Calculated properties

Task: estimate the PBEsol ΔSCF on r²SCAN+rVV10 geometries result for a C atom (bonded to 2 H, C and Al; C-C 1.54 Å, C-Al 1.95 Å) of intact adsorbed AlEt2Cl on α-cristobalite SiO₂ (101) with silanol number αOH = 4.9 nm⁻² (single silanols) (θ = 0.61 nm⁻²) (remark: its lab check passed, but had no case like this).
Answer: C 1s BE (vs. E_vac of the adsorbate-free surface, one-point calibration to experiment) 288.81 eV